- amorphous InGaZnO4 (cooled at 270 K/ps), Ga atom (bonded to 5 O; to 4 O without the defect; 2.65 Å from the defect) at interstitial H (charge -1; as a hydroxyl; nearest metals Ga at 2.6 Å, Zn at 2.6 Å, Ga at 2.7 Å, Zn at 2.7 Å and In at 3.0 Å): DFT (r2SCAN) (remark: not checked against measurements; a learned potential made the glass; it may ionize in a larger cell; metals trap two of the electrons, and in HSE06 such forms are almost never as stable as charge +1; includes a lasting rearrangement of the glass; without the cell's charged background, about 0.2 eV higher per unit of positive charge; with the core hole its sign may differ) initial-state ΔBE(Ga 1s) vs. the Ga mean in the defect-free film 0.25 eV, initial-state gallium 1s core-electron binding energy minus that of the same atom without the defect -0.26 eV